DFT results

| Crystal | System | Method | Remark | Result |
|---|---|---|---|---|
| one K atom on free-standing monolayer 1T-PtSe2 with two Se vacancies, one in each face and as close as they can be | where it lands | r²SCAN+rVV10 | this method missed its lab check | distance from the sheet's mid-plane 2.77 Å |
| lone Ni atom on a substrate-free pristine InSe single layer | at the global energy minimum | r²SCAN+rVV10 | - | distance from the sheet's mid-plane 0.45 Å; Bader charge of Ni -0.33 e; Hirshfeld-partitioned spin magnetization on Ni 0.00 μB; total spin magnetic moment 0 μB; d$_{min}$(Ni–In) 2.54 Å; d$_{min}$(Ni–Se) 2.58 Å |
| one Rh atom on free-standing monolayer 1H-MoS2 with two S vacancies, one in each face and as close as they can be, at 6% biaxial tension | where it lands | r²SCAN+rVV10 | this method missed its lab check | distance from the sheet's mid-plane 0.65 Å |
| one Pd atom on free-standing pristine monolayer h-BN, at 6% biaxial tension | TS for passing through the sheet | r²SCAN+rVV10 | - | distance from the sheet's mid-plane 0.02 Å; Bader charge of Pd 0.08 e; Hirshfeld-partitioned spin magnetization on Pd 0.00 μB; total spin magnetic moment 0 μB; d$_{min}$(Pd–B) 1.98 Å; d$_{min}$(Pd–N) 2.05 Å |
| one V atom on free-standing pristine monolayer 1H-MoS2 | at the transition state for passing through | r²SCAN+rVV10 | - | distance from the sheet's mid-plane 0.60 Å; Bader charge of V 1.19 e; Hirshfeld-partitioned spin magnetization on V 0.25 μB; total spin magnetic moment 1 μB; d$_{min}$(V–S) 2.19 Å; d$_{min}$(V–Mo) 2.27 Å |
| lone iron atom on a free-standing one-layer 1H-MoSe$_2$ membrane with one vacant Se column (two Se atoms missing) | TS for passing through the sheet | r²SCAN+rVV10 | - | distance from the sheet's mid-plane 0.00 Å; Bader charge of Fe 0.21 e; Hirshfeld-partitioned spin magnetization on Fe 2.24 μB; total spin magnetic moment 0 μB; d$_{min}$(Fe–Mo) 2.23 Å; d$_{min}$(Fe–Se) 2.60 Å |
| one K atom on free-standing pristine monolayer 1T-ZrS2 | where it lands | r²SCAN+rVV10 | this method missed its lab check | distance from the sheet's mid-plane 3.71 Å |
| individual Re atom on substrate-free graphene with an isolated C monovacancy | at the relaxed adatom position | r²SCAN+rVV10 | this method missed its lab check | distance from the sheet's mid-plane 1.35 Å |
| Na single atom on free-standing graphene with a V_C defect whose 3 nearest-neighbour atoms are substituted by N | at the relaxed adatom position | r²SCAN+rVV10 | this method missed its lab check | distance from the sheet's mid-plane 1.77 Å |
| single Mg adatom on a free-standing pristine 1H-WSe$_2$ monolayer | TS for passing through the sheet | r²SCAN+rVV10 | - | distance from the sheet's mid-plane 0.68 Å; Bader charge of Mg 1.60 e; Hirshfeld-partitioned spin magnetization on Mg 0.08 μB; total spin magnetic moment 0 μB; d$_{min}$(Mg–Se) 2.31 Å; d$_{min}$(Mg–W) 2.53 Å |
| one Sb atom on free-standing graphene with a six-atom hole (one ring) | where it lands | r²SCAN+rVV10 | this method missed its lab check | distance from the sheet's mid-plane 0.52 Å |
| one Sb atom on free-standing pristine monolayer 1T-TiS2 | at the transition state for passing through | r²SCAN+rVV10 | - | distance from the sheet's mid-plane 0.67 Å; Bader charge of Sb 0.64 e; d$_{min}$(Sb–S) 2.47 Å; d$_{min}$(Sb–Ti) 2.62 Å; E$_{def}$(sheet) 4.95 eV |
| single Co adatom on a free-standing pristine 1H-WS$_2$ monolayer | TS for passing through the sheet | r²SCAN+rVV10 | - | distance from the sheet's mid-plane 0.00 Å; Bader charge of Co 0.21 e; Hirshfeld-partitioned spin magnetization on Co 0.56 μB; total spin magnetic moment 1 μB; d$_{min}$(Co–W) 2.19 Å; d$_{min}$(Co–S) 2.40 Å |
| Ni adatom on free-standing single-layer hexagonal BN with a four-atom vacancy (one N plus its three nearest neighbours) and 6 O-substituted rim atoms | at the relaxed adatom position | r²SCAN+rVV10 | this method missed its lab check | distance from the sheet's mid-plane 1.52 Å |
| one Al atom on free-standing monolayer graphene with a V2 defect singly H-terminated at all 4 rim sites | at the relaxed adatom position | r²SCAN+rVV10 | this method missed its lab check | distance from the sheet's mid-plane 1.94 Å |
| one In atom on free-standing graphene with a divacancy whose 4 rim atoms are replaced by O | at the transition state for passing through | r²SCAN+rVV10 | - | distance from the sheet's mid-plane 0.06 Å; Bader charge of In 1.26 e; Hirshfeld-partitioned spin magnetization on In 0.46 μB; total spin magnetic moment 1 μB; d$_{min}$(In–C) 2.14 Å; d$_{min}$(In–O) 2.15 Å |
| one Pd atom on free-standing pristine monolayer 1H-MoS2, at 4% biaxial tension | where it lands | r²SCAN+rVV10 | this method missed its lab check | distance from the sheet's mid-plane 2.72 Å |
| one Y atom on suspended single-layer 1H-MoS$_2$ containing one Mo vacancy | at the relaxed adatom position | r²SCAN+rVV10 | this method missed its lab check | distance from the sheet's mid-plane 2.80 Å |
| single Nb atom on free-standing graphene with a V4 pore formed by removing a C atom together with its three nearest neighbours, 6 rim atoms each capped by one H | at the relaxed adatom position | r²SCAN+rVV10 | this method missed its lab check | distance from the sheet's mid-plane 1.35 Å |
| single Fe adatom on a free-standing pristine 1H-MoTe$_2$ monolayer | TS for passing through the sheet | r²SCAN+rVV10 | - | distance from the sheet's mid-plane 3.49 Å; Bader charge of Fe 0.50 e; Hirshfeld-partitioned spin magnetization on Fe 2.95 μB; total spin magnetic moment 2 μB; d$_{min}$(Fe–Te) 2.53 Å; E$_{def}$(sheet) 0.36 eV |
| single Li adatom on free-standing pristine monolayer 1H-WSe$_2$ under 4% biaxial tensile strain | at the relaxed adatom position | r²SCAN+rVV10 | this method missed its lab check | distance from the sheet's mid-plane 3.07 Å |
| lone antimony atom on a free-standing one-layer 1H-WS$_2$ membrane with a small pore of two neighbouring missing S columns | at the relaxed adatom position | r²SCAN+rVV10 | this method missed its lab check | distance from the sheet's mid-plane 2.18 Å |
| single Mg atom on freestanding pristine monolayer 1T-HfS$_2$ | TS for passing through the sheet | r²SCAN+rVV10 | - | distance from the sheet's mid-plane 0.00 Å; Bader charge of Mg 1.65 e; d$_{min}$(Mg–S) 2.40 Å; d$_{min}$(Mg–Hf) 2.69 Å; E$_{def}$(sheet) 4.56 eV |
| one Pt atom on free-standing pristine monolayer h-BN, at 4% biaxial tension | TS for passing through the sheet | r²SCAN+rVV10 | - | distance from the sheet's mid-plane 1.39 Å; Bader charge of Pt -0.15 e; Hirshfeld-partitioned spin magnetization on Pt 0.00 μB; total spin magnetic moment 0 μB; d$_{min}$(Pt–N) 1.99 Å; d$_{min}$(Pt–B) 2.02 Å |
| one Nb adatom on a free-standing one-layer h-BN sheet with a single B vacancy whose 3 rim atoms are O in place of the host atoms | at the global energy minimum | r²SCAN+rVV10 | - | distance from the sheet's mid-plane 1.09 Å; Bader charge of Nb 1.28 e; Hirshfeld-partitioned spin magnetization on Nb 0.75 μB; total spin magnetic moment 1 μB; d$_{min}$(Nb–O) 1.83 Å; d$_{min}$(Nb–B) 2.18 Å |
| single Ni adatom on freestanding graphene with one C vacancy, lattice expanded 2% in both in-plane directions | at the relaxed adatom position | r²SCAN+rVV10 | this method missed its lab check | distance from the sheet's mid-plane 0.91 Å |
| lone tin adatom on suspended monolayer 1H-MoSe$_2$ with one Mo vacancy and its entire first Se coordination shell of six atoms also vacant | at the relaxed adatom position | r²SCAN+rVV10 | this method missed its lab check | distance from the sheet's mid-plane 0.01 Å |
| Rh single atom + V_S(top) + V_S(bottom), nearest pair, in free-standing 1T-HfS$_2$ monolayer | at the relaxed adatom position | r²SCAN+rVV10 | this method missed its lab check | distance from the sheet's mid-plane 1.52 Å |
| single xenon atom on a suspended graphene membrane with one six-membered ring removed and the 6 pore-rim atoms replaced by oxygen | at the equilibrium physisorption geometry | r²SCAN+rVV10 | - | distance from the midplane of the sheet 2.46 Å; distance to the centre of the defect measured parallel to the sheet 0.03 Å; Bader charge on Xe 0.02 e; nearest-neighbour Xe(guest)–O(sheet) separation 3.73 Å; displacement of the most displaced sheet atom 0.01 Å; net magnetic moment 0.00 μB |
| single Pt atom on freestanding pristine monolayer 1T-PtS$_2$ | at the relaxed adatom position | r²SCAN+rVV10 | this method missed its lab check | distance from the sheet's mid-plane 2.19 Å |
| one Zr atom adsorbed on free-standing monolayer h-BN with a six-atom (one-ring) hole whose 6 rim atoms are each capped by one H | at the relaxed adatom position | r²SCAN+rVV10 | this method missed its lab check | distance from the sheet's mid-plane 0.33 Å |
| lone chromium adatom on suspended monolayer 1H-MoSe$_2$ with one Mo vacancy and its entire first Se coordination shell of six atoms also vacant | at the relaxed adatom position | r²SCAN+rVV10 | this method missed its lab check | distance from the sheet's mid-plane 0.03 Å |